Compound & Case & Theory & Remark & H$_{2}$O uptake energy per cell with respect to the clean slab (negative values favor uptake) [eV] \\
\hline
freestanding (011)-oriented ZrO$_{2}$ thin film 8 cation layers thick, cut from the ferroelectric orthorhombic Pca2_1 phase & c as the polar axis, uptake of 1 H$_{2}$O per surface plus transfer of 1 H⁺ from the positive to the negative surface, cell area 38 Å² & PBEsol on r²SCAN+rVV10 geometries & not checked against measurements; rough, as the bare film leaves this phase & -2.186 \\